{"compound": "Ti2GeSi3", "space_group": "C222", "system": "+1.5% uniaxial strain along [001]", "method": "r2SCAN meta-GGA", "strain energy per atom [meV/atom]": 3.517, "uniaxial stress σ (positive in tension) [GPa]": 5.362}
{"compound": "Bi4SeTe5", "system": "sheet, +2% uniaxial strain along a shortest lattice vector", "method": "PBEsol+D3", "computed bandgap energy [eV]": 0.84}